substitutional F at the O site in a-InGaZnO with In:Ga:Zn = 3:2:1 (nearest neighbors of the original O atom: Ga (1.87 Å), Zn (2.04 Å), Zn (2.09 Å), In (2.10 Å)) was studied in DD-PBE0 (remark: a learned potential made the glass; not checked against measurements; one site in one model; includes a lasting rearrangement of the glass), where its Fermi level, counted upwards from the conduction band minimum, at which the ion takes two electrons and parts into a neutral O vacancy and a distant ion (charge +1) equals 0.32 eV.
Within rev-vdW-DF2//r2SCAN+rVV10, the etch step *OH + *OH → *O + H2O(g) (H2O forming from OH and a neighbouring OH; once the site has reacted with 2 HF) on pristine rutile SnO2(110) (supercell cross-section 1.29 nm²) (remark: not checked against measurements; a better way to the gas may need less; sensitive to the slab's thickness) is found to have a desorption energy of the gas-phase product of 1.97 eV.
Within ωB97M-V//ωB97X-D3(BJ), gas-phase MoO2F2 + (CH3)2NNH2 ⟶ MoO2(CH3N(CH3)NH)F + HF is found to have an Eckart transmission coefficient for the highest-energy transition state at 100 °C of 1, an Eckart transmission coefficient for the highest-energy transition state at 200 °C of 1, an Eckart transmission coefficient for the highest-energy transition state at 300 °C of 1 and an Eckart transmission coefficient for the highest-energy transition state at 400 °C of 1.
Within HISS, a Ge vacancy with added 2 H near the interface of pseudomorphic Si0.5Ge0.5 on Si(001) (located in Si0.5Ge0.5, interface 1 at a distance of 3.5 Å) (remark: one site in one model; one charge is only metastable; the same calculation in HSE06 missed its lab check) is found to have a defect transition level (-1/-2) above E_V of Si0.5Ge0.5 of 0.99 eV.
Within CCSD(T)//ωB97X-D3(BJ), the gas-phase oxidative addition PtCl2(CO) + HBr → PtHBrCl2(CO) (remark: the same calculation in ωB97M-V missed its lab check on activation energies; its basis overbinds saddles with such heavy atoms, so the barrier is probably too low) is found to have a 298 K activation enthalpy for the singlet channel measured from the separated-reactant asymptote of -16.4 kJ/mol.
Sc,P-codoped polar orthorhombic HfO2 (Pca2₁) with 6.25% Sc and 6.25% P on the cation sites (stress-free, single Hf28Sc2P2O64 special quasirandom structure, collective polarization reversal through the Pbcm intermediate with oxygen crossing the cation planes) was studied in HSE06 on r2SCAN+rVV10 geometries (remark: not checked against measurements), where its activation barrier for ferroelectric switching equals 201.2 meV per formula unit.
CH2OH on Rh(211) in the presence of preadsorbed acac (1.7 ligands/nm²) (1.78 nm² cell, acac: acetylacetonate) was studied in rev-vdW-DF2 (remark: this method missed its lab check on clean surfaces; the clean surface's cell may differ in width), where its ΔE_ads relative to the clean surface (positive = weaker adsorption) equals 0.03 eV.
the aqueous-phase Si–N bond cleavage of Si(SiH3)3–NHSiH3 (Si-rich nitride cluster) by HF (associative pathway, 3 additional explicit waters, etchant concentration 1 mol/L) was studied in ωB97M-V/SMD//B3LYP-D4 (remark: this method missed its lab check; no saddle was found, so a constrained structure stands in for it), where its free energy of the second transition state (Si–N bond breaking) relative to the isolated reactants at 25 °C equals 3.2 kJ/mol.